Simulation summary

We ran PBEsol+D3(BJ) on a V_{S}× center (site 2 of 3) in ordered In0.125Ga0.875Se0.625S0.375 (space group P3m1) (48-atom cell, from the pure elements) (remark: doubtful: it includes the strain energy of another functional's geometry) and found that its formation energy is 2.35 eV.

We ran DFT (r2SCAN) on a Co_{Ir} center in L10 IrV (space group P4/mmm) (1 in 16) and found that its lattice constant a is 2.729 Å, its lattice constant c is 3.632 Å, its mean distance from the doped site to its 12 nearest neighbours is 2.623 Å and its change in volume per atom is -0.898 %.